compound & space group & system & method & result \\
\hline
cubic EuH (2 1 1) surface & Fm$\bar{3}$m & - & r2SCAN & surface energy 0.63 J/m² \\
RbCaAs & P4/nmm & - & HSE06 & computed electronic band gap 2.11 eV \\
defect chalcopyrite HgGa2Se4 & I-4 & - & r2SCAN & magnetic moment 0.00 μB per atom \\
trigonal SrAlSnH & P3m1 & - & HSE06 & computed electronic band gap 1.02 eV \\
tetragonal In$_2$SbSe & P4/mmm & - & r²SCAN+rVV10 & elongation of the Wulff shape 1.18; flatness of the minimum-surface-energy crystal shape 1; surface area fraction of the dominant form on the equilibrium crystal shape 60 %; mean specific surface energy of the Wulff polyhedron 0.47 J/m²; formation energy ΔE$_f$ for a 5 nm crystallite -0.257 eV per atom; equilibrium morphology sphericity 0.87 \\
tetragonal Ga$_2$SiS & I$\bar{4}$2d & element: Si & r2SCAN & average screening contribution to the Si 2p3/2 shift -0.10 eV \\
orthorhombic Cu$_2$MgSiSe$_3$S & Pmn2$_1$ & - & r²SCAN+rVV10 & modulus of rigidity 27 GPa; Young's modulus E 72 GPa \\
monoclinic La$_3$YSc$_4$O$_{12}$ & Pm & - & r2SCAN & calculated density 5.57 g/cm³; decomposition energy (negative if stable) 13 meV per atom; atomization energy per atom 7.13 eV per atom \\